Crystal; Space group; Theory; Result
CrN (chromium mononitride); P-6m2; r2SCAN meta-GGA; "main component Vzz of the EFG tensor at Cr 1.93 ×10²¹ V/m²; Cr-site field-gradient asymmetry parameter 0.84; magnitude of the Cr quadrupole coupling constant 7.01 MHz; maximum chromium nuclear quadrupole resonance (NQR) frequency 3.90 MHz; main component Vzz of the EFG tensor at N 0.17 ×10²¹ V/m²; N-site field-gradient asymmetry parameter 0.91"
U2Re2C3; C2/m; r2SCAN meta-GGA; "main component Vzz of the EFG tensor at Re 22.5 ×10²¹ V/m²; Re-site field-gradient asymmetry parameter 0.83; magnitude of the Re quadrupole coupling constant 1056 MHz; maximum rhenium nuclear quadrupole resonance (NQR) frequency 287 MHz"
Ca2ZnSb2; Ibam; r2SCAN+rVV10; "main component Vzz of the EFG tensor at Ca -0.61 ×10²¹ V/m²; Ca-site field-gradient asymmetry parameter 0.62; magnitude of the Ca quadrupole coupling constant 0.597 MHz; maximum calcium nuclear quadrupole resonance (NQR) frequency 0.123 MHz; main component Vzz of the EFG tensor at Zn 1.48 ×10²¹ V/m²; Zn-site field-gradient asymmetry parameter 0.03"
Mn3Fe; P4/mmm; r2SCAN meta-GGA; "main component Vzz of the EFG tensor at Fe -7.11 ×10²¹ V/m²; Fe-site field-gradient asymmetry parameter 0.00"
Rb2TcCl2F4; C2/m; r2SCAN meta-GGA; "main component Vzz of the EFG tensor at F 11.1 ×10²¹ V/m²; F-site field-gradient asymmetry parameter 0.10"
Ba2CeBe2As4; C2/m; r2SCAN+rVV10; "main component Vzz of the EFG tensor at Ba -2.92 ×10²¹ V/m²; Ba-site field-gradient asymmetry parameter 0.31; magnitude of the Ba quadrupole coupling constant 16.7 MHz; maximum barium nuclear quadrupole resonance (NQR) frequency 8.47 MHz; main component Vzz of the EFG tensor at Be 0.074 ×10²¹ V/m²; Be-site field-gradient asymmetry parameter 0.95"
Sc4O3N; Pm-3m; r2SCAN meta-GGA; "main component Vzz of the EFG tensor at O 0.48 ×10²¹ V/m²; O-site field-gradient asymmetry parameter 0.00; magnitude of the O quadrupole coupling constant 0.294 MHz; maximum oxygen nuclear quadrupole resonance (NQR) frequency 0.088 MHz; main component Vzz of the EFG tensor at N 0.00 ×10²¹ V/m²"
CaFeAl11; C2/m; r2SCAN meta-GGA; "main component Vzz of the EFG tensor at Ca 0.59 ×10²¹ V/m²; Ca-site field-gradient asymmetry parameter 0.61; magnitude of the Ca quadrupole coupling constant 0.582 MHz; maximum calcium nuclear quadrupole resonance (NQR) frequency 0.120 MHz; main component Vzz of the EFG tensor at Fe 1.18 ×10²¹ V/m²; Fe-site field-gradient asymmetry parameter 0.03"
ScMgB; P-3m1; r2SCAN meta-GGA; "main component Vzz of the EFG tensor at Sc 1.15 ×10²¹ V/m²; Sc-site field-gradient asymmetry parameter 0.00; magnitude of the Sc quadrupole coupling constant 6.10 MHz; maximum scandium nuclear quadrupole resonance (NQR) frequency 1.31 MHz; main component Vzz of the EFG tensor at Mg -0.74 ×10²¹ V/m²; Mg-site field-gradient asymmetry parameter 0.00"
Ca2MgIr4Sn3; P-4m2; r2SCAN meta-GGA; "main component Vzz of the EFG tensor at Ca 1.03 ×10²¹ V/m²; Ca-site field-gradient asymmetry parameter 0.18; magnitude of the Ca quadrupole coupling constant 1.02 MHz; maximum calcium nuclear quadrupole resonance (NQR) frequency 0.217 MHz; main component Vzz of the EFG tensor at Mg 0.20 ×10²¹ V/m²; Mg-site field-gradient asymmetry parameter 0.00"
La2Pt4SnSb3; P-4m2; r2SCAN meta-GGA; "main component Vzz of the EFG tensor at La -2.12 ×10²¹ V/m²; La-site field-gradient asymmetry parameter 0.88; magnitude of the La quadrupole coupling constant 10.5 MHz; maximum lanthanum nuclear quadrupole resonance (NQR) frequency 2.07 MHz; main component Vzz of the EFG tensor at Sn -13.8 ×10²¹ V/m²; Sn-site field-gradient asymmetry parameter 0.00"
YNiGa6; P4/mmm; r2SCAN meta-GGA; "main component Vzz of the EFG tensor at Y 4.50 ×10²¹ V/m²; Y-site field-gradient asymmetry parameter 0.00; main component Vzz of the EFG tensor at Ni 0.34 ×10²¹ V/m²; Ni-site field-gradient asymmetry parameter 0.00; magnitude of the Ni quadrupole coupling constant 1.34 MHz; maximum nickel nuclear quadrupole resonance (NQR) frequency 0.668 MHz"
ordered TaTe1.5Se0.5; P-6m2; r2SCAN+rVV10; "main component Vzz of the EFG tensor at Se -8.62 ×10²¹ V/m²; Se-site field-gradient asymmetry parameter 0.00"
monoclinic double perovskite strontium yttrium niobate; -; r2SCAN meta-GGA; "main component Vzz of the EFG tensor at Nb 1.32 ×10²¹ V/m²; Nb-site field-gradient asymmetry parameter 0.71; magnitude of the Nb quadrupole coupling constant 10.2 MHz; maximum niobium nuclear quadrupole resonance (NQR) frequency 1.63 MHz"
La4PdSn8; Pmm2; r2SCAN meta-GGA; "main component Vzz of the EFG tensor at Pd 0.97 ×10²¹ V/m²; Pd-site field-gradient asymmetry parameter 0.83; magnitude of the Pd quadrupole coupling constant 15.5 MHz; maximum palladium nuclear quadrupole resonance (NQR) frequency 4.23 MHz"
Zr2Pt4AlSi3; P-4m2; r2SCAN meta-GGA; "main component Vzz of the EFG tensor at Zr 5.80 ×10²¹ V/m²; Zr-site field-gradient asymmetry parameter 0.38; magnitude of the Zr quadrupole coupling constant 24.7 MHz; maximum zirconium nuclear quadrupole resonance (NQR) frequency 7.21 MHz; main component Vzz of the EFG tensor at Al -0.97 ×10²¹ V/m²; Al-site field-gradient asymmetry parameter 0.00"